First-principles data

[MACE-MPA-0 (machine-learned potential)] MgRuO₃ [#161]: stiffness matrix element C44 = 80.39 GPa, highest zone-center phonon frequency of the computed cell = 548.3 cm^-1
[MACE-MPA-0 (machine-learned potential)] KLuF₄ [#166]: mean atomic volume = 15.8 Å³ per atom
[r2SCAN] LiPd₂Sn [#225], Co atom occupying a Pd lattice site (Co(Pd)), 1/16 substitution: a-axis lattice constant = 6.284 Å, avg. dopant–NN distance (8 neighbors) = 2.680 Å, relative change in mean atomic volume = -0.545 %
[PBEsol] bcc Fe (001) surface [#229], slab thickness = 12.7 Å: E_vac − EF = 4.04 eV [expt.: work function 4.68 eV (bcc, single crystal, (001) face)]
[r2SCAN] rutile TiO2 [P42/mnm], (001) surface, 8.8 Å film: calculated Eg (direct) = 2.985 eV [expt.: bulk TiO2 (rutile, P42/mnm): smallest direct gap 3.2 eV]
[rSCAN] Pt₃Ni₅Ge₂Si₂ [#156], Zn atom occupying a Pt lattice site (Zn(Pt)) (next to 3 Ge, 3 Ni, 3 Pt and 1 Si), 11.1% Zn-doped: density of states within about 0.4 eV of the Fermi energy = 0.332 states/eV per atom
[PBEsol] KAgGeO₃ [#15]: formation enthalpy = -1.31 eV/atom
[BLYP] HfTiSi₄ (010) surface [#38], slab thickness = 5.4 Å: density of states within about 0.2 eV of the Fermi energy = 0.761 states/eV per atom
[PBEsol] GaBAl₂N₄ [#6] (remark: doubtful): static dielectric constant κ = 42.0
[PBE+D3(BJ)] In₂O₂ClBr [#25], atomically thin sheet, 1-layer slab: calculated Eg (direct) = 2.474 eV
[PBEsol] MnCoB₄ [#25], Ga atom occupying a Co lattice site (Ga(Co)), 1/4 substitution: substitution energy E_sub = 3.28 eV
[PBEsol] Hf₃C₂N (100) surface [#12], slab thickness = 13.7 Å: E_vac − EF = 3.05 eV
[PBEsol] Ti₂HfCN₂ [#139]: a-axis lattice constant = 3.101 Å, lattice constant c = 12.92 Å, crystal density = 8.402 g/cm^3, avg. NN distance rNN = 2.106 Å, min. internuclear distance = 2.064 Å
[PBE+D3(BJ)] LiSbTe₂ (112̄0) surface [#166], slab thickness = 6.4 Å: E_vac − EF = 4.25 eV
[PBEsol] In6As3SbP2 [P31m], (10-10) surface, 6.4 Å film: surface energy = 0.55 J/m^2
[LDA] TiCo (110) surface [#221], slab thickness = 16.6 Å (remark: doubtful): density of states within about 0.2 eV of the Fermi energy = 1.134 states/eV per atom